First-principles data

compound  symmetry  system  theory  surface formation energy [J/m²]
Sc3ZrP4  C2/m  (101) face  r2SCAN  0.84
In6Ga17IrO36  P1  (-111) face  r2SCAN  0.67
Zr10Ru3N6  I4/mmm  (110) surface  r2SCAN  1.79
FeCo5Al4  P4/mmm  (105) face  r2SCAN  2.41